First-principles data

Q: What does r2SCAN-L give for Hf2Te3Se5 [Pm]?
A: The formation energy is -0.72 eV/atom.

Task: estimate the GGA-PBEsol result for Ge6SiC [Cm].
Answer: formation energy 0.26 eV/atom

Task: estimate the r²SCAN result for Sc5IrZn4 [P4/mmm].
Answer: formation energy -0.57 eV/atom

Task: estimate the SevenNet-0 (machine-learned potential) result for La2Co3RhPt6 [C2/m] (remark: not the ground state).
Answer: formation energy -0.54 eV/atom

Q: What does LAK give for Rb2Pt3Se4 [Fmmm] (remark: doubtful: it includes the strain energy of another functional's geometry)?
A: The formation energy is -0.85 eV/atom.

Task: estimate the r2SCAN+D3(BJ) result for PtSSe [Cm].
Answer: formation energy -0.47 eV/atom

Q: What does GGA-PBEsol give for Cu3Al [P6_3/mmc]?
A: The formation energy is -0.20 eV/atom.
Experimentally, Cu3Al (phase not stated) has a formation enthalpy of -16.8 kcal/mol (298 K).

Q: What does LDA give for Lu2MoWN6 [R3] (remark: doubtful: it includes the strain energy of another functional's geometry)?
A: The formation energy is -1.22 eV/atom.